Formula  Space group  System  Theory  Remark  Result
gas-phase reaction Ga(C₂H₅)₃ + CH₃SH → Ga(C₂H₅)₂(CH₃S) + C₂H₆  -  -  PBE0-D3(BJ)//ωB97X-D3(BJ)  -  enthalpy change of the reaction at 298 K -119.2 kJ mol⁻¹
hexagonal germanium(IV) oxide  -  Hf_Ge, total magnetic moment 1 μB for q = +1 and 0 μB for q = 0  HSE06  such values missed their lab check  energy of the effective phonon mode at charge +1, 1D configuration coordinate for the +1/0 transition 25 meV; reorganization energy in charge state 0, from the optimized geometry of charge state +1 1.34 eV; Huang–Rhys factor S for relaxation in charge state 0 from the geometry of charge state +1 33; energy of the effective phonon mode at charge 0, 1D configuration coordinate for the +1/0 transition 35 meV; PL FWHM (0 K, electron capture, initial charge +1) 0.58 eV
H-terminated Si(110) (one H per surface Si) after addition of 3.2 HCl per nm²  -  recoil ejection of Cl from the surface, kick along the outward normal to the Cl atom, which has 1 Cl-Si bond to the surface and is outermost, 1.25 nm² cell at 0 K, one trajectory after a recoil of 5.304 eV, the departing fragment being the kicked atoms with any ligands that hung on them, less any that have broken away  r2SCAN molecular dynamics  -  KE_⊥ of the departing fragment at 9.88 fs 4.55 eV; KE_⊥ of the departing fragment at 21.43 fs 3.22 eV; KE_⊥ of the departing fragment at 34.54 fs 2.00 eV; KE_⊥ of the departing fragment at 52.14 fs 0.89 eV; KE_⊥ of the departing fragment at 159.94 fs 0.03 eV; KE_⊥ of the departing fragment at 222.37 fs 0.48 eV
m-zirconium(IV) oxide  -  Os_Zr, charge +3, spin 1/2, about C1 symmetry, nucleus: O with 1 Os at 1.94 Å and 3 Zr at 2.25 to 2.41 Å, 1.94 Å from the atom with the most spin  r2SCAN on HSE06 geometries  in a test radical the isotropic part was over 25% off the all-electron value  a_iso(¹⁷O) -6.49 MHz; electron–nuclear dipolar coupling constant T for ¹⁷O (A∥ = A_iso + 2T) -9.24 MHz
a-SiO₂ terminated by OH at an areal density of 4.1 nm⁻²  -  band of the bend of OH bonded to Si (mixed with the motion of the slab's own bonds; Si-O stretch of OH bonded to Si; the 2nd highest in wavenumber of 3 such; one mode per cell) at the reacting site before the step O-H* + SiMe3(NEt2) → O-SiMe2(NEt2)* + CH4, A_cell = 1.5 nm²  rev-vdW-DF2  such values missed their lab check in r2SCAN+rVV10; one small patch, and a learned potential made the glass; less sure, as it couples to atoms that were held  harmonic wavenumber 851 1/cm
clean Ru(0001)  -  band of the C-H stretch of CH3 bonded to two Ru (the higher in wavenumber of 2 such; one mode per cell) at the reacting site after the step AlMe3 → AlMe2* + Me*, A_cell = 1.0 nm²  rev-vdW-DF2  the product may have lower forms  mean bond distance of the stretching bonds 1.106 angstrom
B_Ti in TiSi(210) (Si/Ti-terminated, site depth 0.8 Å)  -  axes b < c < a, B relaxes off the site  RPBE on rescaled rev-vdW-DF2 geometries  the same calculation in rev-vdW-DF2 missed its lab check on pure metals  E_subst for B replacing Ti, with μ(B) = E(BH₃, gas) − (3/2)E(H₂, gas) and μ(Ti) = E(solid Ti) per atom 2.31 eV; segregation energy relative to the equivalent site 5.1 Å below the surface (negative if this site is favored) -0.60 eV
amorphous In-Ga-Zn oxide (In:Ga:Zn = 3:2:1)  -  O atom (bonded to 3 In and 1 Ga; 2.49 Å from the defect) at an O vacancy (charge 0; the missing O was bonded to 2 In, 1 Ga and 1 Zn; nearest metals In at 1.7 Å, Ga at 1.8 Å, Zn at 2.2 Å, In at 2.4 Å and In at 3.4 Å)  HSE06 on r2SCAN geometries  such values missed their lab check; a learned potential made the glass  ¹⁷O quadrupolar coupling constant C_Q 3.04 MHz
AlN(101̄0) surface with each top-layer Al capped by one OH and each top-layer N by one H  -  band of the O-H stretch of weakly hydrogen-bonded OH bonded to Al (3 modes per cell) at the reacting site before the step O-H* + Hf(NMe2)4 → O-Hf(NMe2)3* + HNMe2, A_cell = 0.9 nm²  rev-vdW-DF2  not checked against measurements  surface-normal component of the infrared intensity per cell 38 km/mol
monolayer of MoS2, then modified (S replaced by F: 1.4 per nm²)  -  recoil ejection of MoF from the surface, kick along the outward normal to the group MoF as a whole with ligands that it shared with its neighbours, which has 5 Mo-S and 2 F-Mo bonds to the surface and whose Mo lies 1.58 Å below the highest atom, 1.40 nm² cell at 0 K  r2SCAN  -  avg. Bader charge (bonded S neighbors, pre-kick) -0.56 e
rutile tin(IV) oxide  P4₂/mnm, #136  Co_Sn, charge +1, spin 1, about C2v symmetry, nucleus: Sn with 6 O at 2.04 to 2.13 Å, 3.58 Å from the atom with the most spin, mean of 2 alike  PBEsol on HSE06 geometries  the ground state is unsure; another electronic state than HSE06's; not a gapped ground state in this method  Voronoi atomic spin population ρ 0.000 electrons
the transition state of the gas-phase ligand exchange MoO2(acac)2 + SiH3N(CH3)2 → MoO2(N(CH3)2)(acac) + SiH3OC(CH3)(CHC(CH3)(O))  -  singlet path, step 1 of 2; acac: acetylacetonate  ωB97X-D3(BJ)  -  d(Mo–O) for the bond broken by the reaction 2.23 angstrom; Mayer bond order for the molybdenum–oxygen bond that undergoes cleavage in the reaction 0.55; d(Si–N) for the bond broken by the reaction 1.84 angstrom; Mayer bond order for the silicon–nitrogen bond that undergoes cleavage in the reaction 0.77; r(Mo–N) for the bond made in the reaction 2.29 angstrom; MBO(Mo–N) for the bond formed during the reaction 0.44
thulium-doped Hf₀.₅Zr₀.₅O₂ in the polar Pca2_1 phase, Tm on 12.5% of cation sites with compensating V_O on 3.12% of O sites  -  zero stress, one Hf₁₄Zr₁₄Tm₄O₆₂ special quasirandom structure (SQS)  r2SCAN+rVV10  not checked against measurements  unit-cell edge length a 5.249 angstrom; b 5.073 angstrom; lattice parameter c 5.119 angstrom
hydroxylated MgO(111) surface (13.1 bridging OH per nm²) after substitution of 9.8 OH per nm² with F  -  reaction OH(surface) + 1/2 F2(g) → F(surface) + 1/2 O2(g) + 1/2 H2(g), A = 0.92 nm² per surface cell  rev-vdW-DF2//r2SCAN+rVV10  not checked against measurements  ΔE_r averaged over coverage from 0 to this value -1.03 eV
gaseous SiHF3  -  name: trifluorosilane  binary-encounter-Bethe (BEB) theory on G0W0 levels//ωB97X-D3(BJ)  not checked against measurements  total electron-impact ionization cross section at 15 eV 0.0141 Å²; total electron-impact ionization cross section at 20 eV 0.679 Å²; total electron-impact ionization cross section at 30 eV 2.60 Å²; total electron-impact ionization cross section at 50 eV 4.68 Å²; total electron-impact ionization cross section at 70 eV 5.55 Å²; total electron-impact ionization cross section at 100 eV 5.94 Å²
transition state of the gas-phase oxidative addition Ir(C2H4)Cp + CH4 → IrH(C2H4)(CH3)Cp  -  step 2 of the 2-step path with 2S+1 = 1  ωB97X-D3(BJ)  -  imaginary frequency magnitude 563 1/cm; q_Hirshfeld (first reactant fragment) -0.04 e